First-principles data

Pb2Sn3HgTe6 (#2), neutral Sn antisite on the Te site (next to 2 Hg, 1 Pb and 3 Sn), 36 atoms per supercell by MS-PBEl => D(E) averaged from about 0.4 eV below to about 0.4 eV above E_F 0.298 states/eV per atom
SrPt2Ge (#194), (10-10)-oriented surface, 3.8 Å thick film by WC => work function 3.98 eV
SrAlSiN3 (#4) by HSE06 => calculated largest E_g near the Fermi energy 4.614 eV, calculated energy gap between occupied and unoccupied states 4.614 eV
La10ZnAgPb6 (#162) by HISS => cell volume per atom 32.6 Å³/atom